formula	symmetry	method	result
TaRh	Pm-3m	DFT-r2SCAN	ρ_calc 14.70 g/cm^3; average nearest-neighbor distance 2.752 Å; lattice constant a 3.177 Å; avg. NN distance at the Ta site (8 neighbors) 2.752 Å
GaAl3Cd2S8	C2	mBEEF	effective mass of electrons 0.30 m0